Computed values

r2SCAN+rVV10 run on stibnite antimony trisulfide (No. 62) finished: spontaneous electric polarisation (Ps) = 0.0 μC/cm2
r2SCAN meta-GGA run on Mg2VN3 (No. 36) finished: spontaneous electric polarisation (Ps) = 99.9 μC/cm2, upper-bound estimate of the polarization reversal barrier Eb = 36.1 meV/atom, upper limit on the depth of the polar energy well = 36.1 meV/atom, upper bound on the theoretical polarization switching field = 13.6 MV/cm, energy of the nonpolar reference structure relative to the polar phase = 36.1 meV/atom
r2SCAN meta-GGA run on Mg2InNbN4 (No. 31) finished: spontaneous electric polarisation (Ps) = 111 μC/cm2, upper-bound estimate of the polarization reversal barrier Eb = 58.1 meV/atom, upper limit on the depth of the polar energy well = 58.1 meV/atom, upper bound on the theoretical polarization switching field = 20.1 MV/cm, energy of the nonpolar reference structure relative to the polar phase = 58.1 meV/atom
r2SCAN meta-GGA run on Mg2AlSbO6 (No. 146) finished: spontaneous electric polarisation (Ps) = 68.9 μC/cm2, upper-bound estimate of the polarization reversal barrier Eb = 74.9 meV/atom, upper limit on the depth of the polar energy well = 40.2 meV/atom, upper bound on the theoretical polarization switching field = 62.2 MV/cm, energy of the nonpolar reference structure relative to the polar phase = 40.2 meV/atom
r2SCAN+rVV10 run on Sr5OS4 (No. 79) finished: spontaneous electric polarisation (Ps) = 7.8 μC/cm2, upper-bound estimate of the polarization reversal barrier Eb = 5.8 meV/atom, upper limit on the depth of the polar energy well = 5.8 meV/atom, upper bound on the theoretical polarization switching field = 7.2 MV/cm, energy of the nonpolar reference structure relative to the polar phase = 5.8 meV/atom
r2SCAN meta-GGA run on CdZnO2 (No. 33) finished: spontaneous electric polarisation (Ps) = 72.9 μC/cm2, upper-bound estimate of the polarization reversal barrier Eb = 48.4 meV/atom, upper limit on the depth of the polar energy well = 48.4 meV/atom, upper bound on the theoretical polarization switching field = 16.3 MV/cm, energy of the nonpolar reference structure relative to the polar phase = 48.4 meV/atom
r2SCAN meta-GGA run on YAs3O9 (No. 9) finished: spontaneous electric polarisation (Ps) = 2.0 μC/cm2, upper-bound estimate of the polarization reversal barrier Eb = 23.3 meV/atom, upper limit on the depth of the polar energy well = 23.3 meV/atom, upper bound on the theoretical polarization switching field = 178 MV/cm, energy of the nonpolar reference structure relative to the polar phase = 23.3 meV/atom
r2SCAN meta-GGA run on layered perovskite strontium pyroniobate (No. 36) finished: spontaneous electric polarisation (Ps) = 28.2 μC/cm2, upper-bound estimate of the polarization reversal barrier Eb = 4.3 meV/atom, upper limit on the depth of the polar energy well = 4.3 meV/atom, upper bound on the theoretical polarization switching field = 2.7 MV/cm, energy of the nonpolar reference structure relative to the polar phase = 4.3 meV/atom; vs observed: spontaneous polarisation 9 μC/cm² (298 K)
r2SCAN+U run on NaGdCoWO6 (No. 4) finished: spontaneous electric polarisation (Ps) = 18.0 μC/cm2, upper-bound estimate of the polarization reversal barrier Eb = 26.9 meV/atom
r2SCAN meta-GGA run on hafnium oxide (No. 29) finished: spontaneous electric polarisation (Ps) = 52.0 μC/cm2, upper-bound estimate of the polarization reversal barrier Eb = 31.1 meV/atom, upper limit on the depth of the polar energy well = 6.2 meV/atom, upper bound on the theoretical polarization switching field = 25.5 MV/cm, energy of the nonpolar reference structure relative to the polar phase = 27.4 meV/atom
r2SCAN+rVV10 run on Sr4Bi2O (I4mm) finished: spontaneous electric polarisation (Ps) = 4.7 μC/cm2, upper-bound estimate of the polarization reversal barrier Eb = 0.2 meV/atom, upper limit on the depth of the polar energy well = 0.2 meV/atom, energy of the nonpolar reference structure relative to the polar phase = 0.2 meV/atom
r2SCAN+rVV10 run on C6H14O6 (No. 4) finished: spontaneous electric polarisation (Ps) = 20.8 μC/cm2, upper-bound estimate of the polarization reversal barrier Eb = 35.3 meV/atom, upper limit on the depth of the polar energy well = 33.6 meV/atom, upper bound on the theoretical polarization switching field = 111 MV/cm, energy of the nonpolar reference structure relative to the polar phase = 33.6 meV/atom
r2SCAN meta-GGA run on CdZn4S5 (No. 156) finished: spontaneous electric polarisation (Ps) = 63.0 μC/cm2, upper-bound estimate of the polarization reversal barrier Eb = 183 meV/atom, upper limit on the depth of the polar energy well = 183 meV/atom, upper bound on the theoretical polarization switching field = 45.6 MV/cm, energy of the nonpolar reference structure relative to the polar phase = 183 meV/atom
r2SCAN meta-GGA run on Sr2TiO(PO4)2 (No. 9) finished: spontaneous electric polarisation (Ps) = 10.4 μC/cm2, upper-bound estimate of the polarization reversal barrier Eb = 1.0 meV/atom, upper limit on the depth of the polar energy well = 1.0 meV/atom, upper bound on the theoretical polarization switching field = 1.9 MV/cm, energy of the nonpolar reference structure relative to the polar phase = 1.0 meV/atom
r2SCAN+rVV10 run on WMoS4 (No. 187) finished: spontaneous electric polarisation (Ps) = 0.0 μC/cm2
r2SCAN meta-GGA run on SrAl4S7 (Pmn21) finished: spontaneous electric polarisation (Ps) = 39.8 μC/cm2, upper-bound estimate of the polarization reversal barrier Eb = 66.9 meV/atom, upper limit on the depth of the polar energy well = 66.9 meV/atom, upper bound on the theoretical polarization switching field = 38.3 MV/cm, energy of the nonpolar reference structure relative to the polar phase = 66.9 meV/atom
r2SCAN+U+rVV10 run on MnZrF6·5H2O (No. 5) finished: spontaneous electric polarisation (Ps) = 0.7 μC/cm2, upper-bound estimate of the polarization reversal barrier Eb = 38.5 meV/atom, upper limit on the depth of the polar energy well = 30.1 meV/atom, energy of the nonpolar reference structure relative to the polar phase = 30.1 meV/atom
r2SCAN meta-GGA run on Sr2AlTiS5 (Cmc21) finished: spontaneous electric polarisation (Ps) = 34.1 μC/cm2, upper-bound estimate of the polarization reversal barrier Eb = 152 meV/atom, upper limit on the depth of the polar energy well = 152 meV/atom, upper bound on the theoretical polarization switching field = 80.1 MV/cm, energy of the nonpolar reference structure relative to the polar phase = 152 meV/atom
r2SCAN meta-GGA run on Y3ScO6 (No. 36) finished: spontaneous electric polarisation (Ps) = 23.0 μC/cm2, upper-bound estimate of the polarization reversal barrier Eb = 85.8 meV/atom, upper limit on the depth of the polar energy well = 85.8 meV/atom, upper bound on the theoretical polarization switching field = 115 MV/cm, energy of the nonpolar reference structure relative to the polar phase = 85.8 meV/atom
r2SCAN meta-GGA run on CaAlPO (Pmc21) finished: spontaneous electric polarisation (Ps) = 45.5 μC/cm2, upper-bound estimate of the polarization reversal barrier Eb = 172 meV/atom, upper limit on the depth of the polar energy well = 172 meV/atom, upper bound on the theoretical polarization switching field = 53.5 MV/cm, energy of the nonpolar reference structure relative to the polar phase = 172 meV/atom
r2SCAN+rVV10 run on potassium tetrabromozincate (No. 4) finished: spontaneous electric polarisation (Ps) = 4.5 μC/cm2, upper-bound estimate of the polarization reversal barrier Eb = 0.9 meV/atom, upper limit on the depth of the polar energy well = 0.9 meV/atom, upper bound on the theoretical polarization switching field = 1.6 MV/cm, energy of the nonpolar reference structure relative to the polar phase = 0.9 meV/atom
r2SCAN meta-GGA run on rhombohedral cesium lead fluoride finished: spontaneous electric polarisation (Ps) = 2.2 μC/cm2, upper-bound estimate of the polarization reversal barrier Eb = 4.8 meV/atom, upper limit on the depth of the polar energy well = 4.8 meV/atom, upper bound on the theoretical polarization switching field = 24.5 MV/cm, energy of the nonpolar reference structure relative to the polar phase = 4.8 meV/atom
r2SCAN+rVV10 run on Mg4Se3S (No. 31) finished: spontaneous electric polarisation (Ps) = 51.5 μC/cm2, upper-bound estimate of the polarization reversal barrier Eb = 46.0 meV/atom, upper limit on the depth of the polar energy well = 38.7 meV/atom, upper bound on the theoretical polarization switching field = 19.6 MV/cm, energy of the nonpolar reference structure relative to the polar phase = 38.7 meV/atom
r2SCAN meta-GGA run on NaBaB9O15 (No. 161) finished: spontaneous electric polarisation (Ps) = 11.2 μC/cm2, upper-bound estimate of the polarization reversal barrier Eb = 10.7 meV/atom, upper limit on the depth of the polar energy well = 10.7 meV/atom, upper bound on the theoretical polarization switching field = 19.7 MV/cm, energy of the nonpolar reference structure relative to the polar phase = 10.7 meV/atom
r2SCAN meta-GGA run on Y2MgRhO6 (No. 146) finished: spontaneous electric polarisation (Ps) = 53.4 μC/cm2, upper-bound estimate of the polarization reversal barrier Eb = 20.7 meV/atom, upper limit on the depth of the polar energy well = 1.3 meV/atom, upper bound on the theoretical polarization switching field = 22.1 MV/cm, energy of the nonpolar reference structure relative to the polar phase = 1.3 meV/atom
r2SCAN+rVV10 run on potassium triselenide (No. 36) finished: spontaneous electric polarisation (Ps) = 41.9 μC/cm2, upper-bound estimate of the polarization reversal barrier Eb = 77.3 meV/atom, upper limit on the depth of the polar energy well = 77.3 meV/atom, energy of the nonpolar reference structure relative to the polar phase = 77.3 meV/atom
r2SCAN+U run on GaAlCr2O6 (No. 146) finished: spontaneous electric polarisation (Ps) = 99.0 μC/cm2, upper-bound estimate of the polarization reversal barrier Eb = 163 meV/atom, upper bound on the theoretical polarization switching field = 43.2 MV/cm, energy of the nonpolar reference structure relative to the polar phase = 163 meV/atom
r2SCAN meta-GGA run on SrBi2HfO6 (No. 146) finished: spontaneous electric polarisation (Ps) = 106 μC/cm2, upper-bound estimate of the polarization reversal barrier Eb = 179 meV/atom, upper limit on the depth of the polar energy well = 12.0 meV/atom, upper bound on the theoretical polarization switching field = 65.5 MV/cm, energy of the nonpolar reference structure relative to the polar phase = 12.0 meV/atom
r2SCAN meta-GGA run on ZnBeS2 (No. 8) finished: spontaneous electric polarisation (Ps) = 70.2 μC/cm2, upper-bound estimate of the polarization reversal barrier Eb = 226 meV/atom, upper limit on the depth of the polar energy well = 129 meV/atom, upper bound on the theoretical polarization switching field = 79.4 MV/cm, energy of the nonpolar reference structure relative to the polar phase = 129 meV/atom
r2SCAN+U run on CaLaCr2O6 (Pmn21) finished: spontaneous electric polarisation (Ps) = 3.4 μC/cm2, upper-bound estimate of the polarization reversal barrier Eb = 18.5 meV/atom
r2SCAN meta-GGA run on wurtsalt ZnZrN2 (P3m1) finished: spontaneous electric polarisation (Ps) = 63.2 μC/cm2, upper-bound estimate of the polarization reversal barrier Eb = 88.7 meV/atom, upper limit on the depth of the polar energy well = 88.7 meV/atom, upper bound on the theoretical polarization switching field = 30.7 MV/cm, energy of the nonpolar reference structure relative to the polar phase = 88.7 meV/atom
r2SCAN meta-GGA run on BaGa2O4 (P63) finished: spontaneous electric polarisation (Ps) = 0.0 μC/cm2, upper-bound estimate of the polarization reversal barrier Eb = 3.5 meV/atom, upper limit on the depth of the polar energy well = 3.5 meV/atom, energy of the nonpolar reference structure relative to the polar phase = 3.5 meV/atom